First-principles data

r2SCAN+rVV10 predicts that a lead atom occupying an aluminum lattice site (Pb_Al) in GaAlS2Se in Cm (1 out of 6) (remark: doubtful: it includes the strain energy of another functional's geometry) has an energy of substitution of 2.93 eV. r2SCAN meta-GGA predicts that an indium atom occupying a zinc lattice site (In_Zn) (site 3 of 4) in Zn6SSe5 in Pmm2 (1 out of 24) has an energy of substitution of 1.75 eV. SevenNet-l3i5 (machine-learned potential) gives an oxygen atom occupying a fluorine lattice site (O_F) (site 3 of 3) in BaSn2F5I in Pmma (1 out of 20) an energy of substitution of 2.21 eV. HSE06 hybrid DFT predicts that a molybdenum atom occupying a titanium lattice site (Mo_Ti) in CaTi2O4 in Cmcm (1 out of 12) (remark: doubtful: the cell isn't fully relaxed) has an energy of substitution of 1.30 eV.